Computed values

Formula & System & Method & Remark & (0/-1) charge transition level above the VBM of Si$_{0.5}$Ge$_{0.5}$ [eV] \\
\hline
interstitial H near the interface of SiO2 on Si0.5Ge0.5(001) strained to Si & 0.9 Å into the amorphous SiO2 from interface 2, bonded to 1 O at charge +1, bonded to 1 Si at charge -1 & TASK & one site in one model; its rebonding leaves an atom further out short of a bond; the same calculation in HSE06 missed its lab check & 0.22 \\